DFT results

GGA-PBE run on tin platinum telluride SnPtTe4 in P2/m finished: volume = 29.5 Å³/atom
GFN1-xTB (tight binding) run on In2Ga5AlP8 in P3m1, +1% uniaxial strain along [1-100] finished: volume = 23.2 Å³/atom
PET-OMat-S (machine-learned potential) run on ordered Sn0.4Si0.6 in Cm, +2% biaxial strain in the (001) plane finished: volume = 26.6 Å³/atom
MACE-MPA-0 (machine-learned potential) run on indium copper oxide InCu3O2 in Pmma, at 16 GPa finished: volume = 12.4 Å³/atom
r2SCAN+D3(BJ) run on ordered W0.5Mo0.5S2 in P-6m2 finished: volume = 17.9 Å³/atom
SevenNet-l3i5 (machine-learned potential) run on cesium thallium iodide CsTlI3 in Pm-3m finished: volume = 49.3 Å³/atom
SevenNet-0 (machine-learned potential) run on TiNbCr2C2 in P4mm finished: volume = 11.0 Å³/atom
PET-OMat-S (machine-learned potential) run on Zr4CdAlC2 in P-6m2 finished: volume = 18.0 Å³/atom